Simulation summary

compound, case, method, remark, Bader charge of the reacting Si atom at the transition state [e]
amorphous SiO2 slab terminated with OH at an areal density of 4.1 nm⁻², "etch step (*O)Si(OH)3 + H2O(g) + H2O(g) → *OH + H2O(g) + Si(OH)4(g) (H2O breaking the last Si-O back bond, with a second H2O as the proton's relay; once the site has reacted with 2 H2O), at the Si atom initially coordinated to four O atoms at 1.62, 1.63, 1.63 and 1.63 Å, breaking the 1.63 Å bond, 1.45 nm² supercell", r2SCAN+rVV10, "one patch of a glass that a learned potential made; one site of one small amorphous model; the saddle may be that of another motion; the surface is metastable, as it has a lower form; charges from the smooth valence density", 3.22